Simulation summary

| Compound | Symmetry | Case | Method | Work function [eV] |
|---|---|---|---|---|
| Hf2CH | No. 166 | (11-20) facet, 9.8 Å film | PBEsol | 3.45 |
| ScBC | - | (11-20) film, about 7 Å thick, with Li for the outermost Sc | PBEsol | 3.73 |